BuNH2 adsorbed on bare TiN(100), coverage 0.86 per nm², intact by r2SCAN+rVV10 => shortest adsorbate–surface N–Ti distance 2.31 angstrom, maximum change in C–N bond length upon adsorption 0.015 angstrom
ZrCp(NMe2)3 adsorbed on bare rutile TiO2(110), molecular adsorbate, areal density 0.87 nm⁻² by r2SCAN+rVV10 (remark: at best metastable, as a reacted form is lower in r2SCAN+rVV10) => shortest adsorbate–surface N–Ti distance 2.16 angstrom, maximum change in Zr–N bond length upon adsorption 0.302 angstrom, maximum change in Zr–C bond length upon adsorption -0.074 angstrom, maximum change in C–N bond length upon adsorption 0.034 angstrom
clean (0001) surface of titanium with adsorbed N,N-dimethyltrimethylsilylamine, molecular adsorbate, areal density 0.84 nm⁻² by rev-vdW-DF2 (remark: the program warned about an electronic state; at best metastable, as a reacted form is lower in r2SCAN+rVV10) => shortest adsorbate–surface N–Ti distance 2.31 angstrom
SiH$_2$N(CH$_3$)$_2$ on (131)-oriented C54 TiSi$_2$ with a mixed Si/Ti terminating layer (crystal axes chosen so that a < b < c) by rev-vdW-DF2 => shortest N-Ti distance (adsorbate N, surface Ti) 2.22 angstrom, shortest bond between an Si atom of the adsorbate and an Si atom of the surface 2.51 angstrom, shortest Si-Ti distance (adsorbate Si, surface Ti) 2.73 angstrom, shortest H-Ti distance (adsorbate H, surface Ti) 1.92 angstrom, carbon–nitrogen bond length in the adsorbate 1.48 angstrom, nitrogen–silicon bond length in the adsorbate 1.88 angstrom